[r²SCAN + Landauer transport] Mn at the Σ13 (431)[-111] symmetric tilt grain boundary in bcc Mo, substituting for Mo, 0.99 solute atoms per nm² (remark: this method missed its lab check on pure metals' clean boundaries; what a magnetic solute adds depends strongly on the functional; the functionals differ on the solute's moment; may not be converged): spin-resolved specific resistance (spin up) = 1.72 fΩ m², spin-resolved specific resistance (spin down) = 1.66 fΩ m²